| crystal | system | theory | remark | mean length of the stretching bonds [Å] | Cartesian force constant between the bond's two atoms (along the bond) [eV/Å²] |
|---|---|---|---|---|---|
| (101) surface of α-cristobalite SiO2 with 4.9 Q³ silanols/nm² | band of the symmetric N-C stretch of CH3 bonded to N (2 modes per cell) at the reacting site after the step O-SiMe3* + ZrCp(NMe2)3 → O-Zr(C5H5)(NMe2)2* + SiMe3(NMe2) (earlier: SiMe3(NMe2) binds at O-H and loses NMe2 as HNMe2), computational cell 1.6 nm² in area | r²SCAN+rVV10 | the product may have lower forms | 1.456 | 19.3 |